DFT results

r2SCAN+D3(BJ) gives ordered Cd0.25Zn0.75O in P3m1, #156 (remark: doubtful: it includes the strain energy of another functional's geometry) a ΔH_f of -1.5 eV atom⁻¹.

PBE+D3(BJ) predicts that a 2D form of PtZrSe2Te2 in Pm, #6 (thickness 1 layer) has a ΔH_f of -0.6 eV atom⁻¹.

DFT-LDA predicts that a 2D form of Ge2NI in Pmn2_1, #31 (thickness 1 layer) (remark: doubtful: it includes the strain energy of another functional's geometry) has a ΔH_f of 0.1 eV atom⁻¹.

MACE-MPA-0+D3(BJ) (machine-learned potential) predicts that thortveitite (scandium disilicate) in C2/m, #12 has a ΔH_f of -3.4 eV atom⁻¹.

GGA-PBE gives WTiAgNaO6 in R3, #146 a ΔH_f of -2.1 eV atom⁻¹.

GGA-PBE gives AlGa4P2As3 in R3m, #160 (remark: doubtful: it includes the strain energy of another functional's geometry) a ΔH_f of -0.4 eV atom⁻¹.

PBEsol+D3(BJ) predicts that AlInCdO4 in R3m, #160 (remark: doubtful: it includes the strain energy of another functional's geometry) has a ΔH_f of -2.0 eV atom⁻¹.

DFT-LDA predicts that a 2D form of Janus PtSSe in P3m1, #156 (thickness 1 layer) (remark: doubtful: it includes the strain energy of another functional's geometry) has a ΔH_f of -0.4 eV atom⁻¹.

PET-OMat-S (machine-learned potential) predicts that a sheet of ScNbSe4 in P2/m (1 layer) (remark: doubtful: it includes the strain energy of another functional's geometry) has a ΔH_f of -1.1 eV atom⁻¹.

PET-MAD-S 1.6 (machine-learned potential) gives MgCd2HgSe4 in Cm a ΔH_f of -0.8 eV atom⁻¹.

r²SCAN predicts that ScInTe3 in Cm, #8 (remark: doubtful: it includes the strain energy of another functional's geometry) has a ΔH_f of -0.9 eV atom⁻¹.

MACE-MPA-0 (machine-learned potential) gives a 2D form of 4H(b)-tantalum diselenide (thickness 1 layer) (remark: doubtful: it includes the strain energy of another functional's geometry) a ΔH_f of -0.8 eV atom⁻¹.

r²SCAN gives ZnHgBeTe3 in Cm, #8 a ΔH_f of -0.4 eV atom⁻¹.

rev-vdW-DF2 gives a 2D form of 2H-tungsten disulfide in P6_3/mmc, #194 (thickness 1 layer) a ΔH_f of -0.9 eV atom⁻¹.

GGA-PBEsol predicts that Ta2MoCo9 in R-3m has a ΔH_f of -0.2 eV atom⁻¹.

PBE+D3(BJ) gives a 2D form of ZnSn5O6 in Pmm2, #25 (thickness 1 layer) a ΔH_f of -1.2 eV atom⁻¹.

r²SCAN predicts that PtCoRu2Si8 in P2/m, #10 (remark: doubtful: it includes the strain energy of another functional's geometry) has a ΔH_f of -0.3 eV atom⁻¹.

GGA-PBE gives orthorhombic lanthanum scandate (remark: doubtful: it includes the strain energy of another functional's geometry) a ΔH_f of -3.6 eV atom⁻¹.

SCAN predicts that Nb8C3N3 in C222, #21 (remark: doubtful: it includes the strain energy of another functional's geometry) has a ΔH_f of -0.9 eV atom⁻¹.

GGA-PBEsol gives a sheet of InGaS2 in R3m (1 layer) (remark: doubtful: it includes the strain energy of another functional's geometry) a ΔH_f of -0.6 eV atom⁻¹.

GGA-PBE predicts that MoTiZrN3 in Pm, #6 has a ΔH_f of -1.2 eV atom⁻¹.

GGA-PBEsol gives Au2Nb3 in I4/mmm, #139 a ΔH_f of -0.2 eV atom⁻¹.

GGA-PBE predicts that Cd2PI in R3m, #160 (remark: doubtful: it includes the strain energy of another functional's geometry) has a ΔH_f of -0.3 eV atom⁻¹.

PBE+D3(BJ) gives MoWNb2S8 in Cm, #8 a ΔH_f of -1.1 eV atom⁻¹.

GGA-PBE gives In2GaAlSb4 in Cm a ΔH_f of -0.1 eV atom⁻¹.

GGA-PBEsol gives Al2InP2As in Imm2, #44 a ΔH_f of -0.4 eV atom⁻¹.

GGA-PBE predicts that TiO2 in P6222 (remark: doubtful: it includes the strain energy of another functional's geometry) has a ΔH_f of -3.0 eV atom⁻¹. Measurements on TiO2 (phase not stated) find a formation enthalpy of -939.7 kJ/mol (298.15 K).

SevenNet-l3i5 (machine-learned potential) gives Sc3GaO6 in R3, #146 a ΔH_f of -3.1 eV atom⁻¹.

r²SCAN predicts that HgCd2Zn3S6 in P1, #1 has a ΔH_f of -0.8 eV atom⁻¹.

WC gives HfZrO4 in P21 (remark: doubtful: it includes the strain energy of another functional's geometry) a ΔH_f of -3.7 eV atom⁻¹.

DFT-LDA gives orthorhombic magnesium silicon nitride in Pna2_1, #33 (remark: doubtful: it includes the strain energy of another functional's geometry) a ΔH_f of -1.5 eV atom⁻¹.

GGA-PBEsol gives Ru2LaAs2 in I4/mmm, #139 a ΔH_f of -0.8 eV atom⁻¹.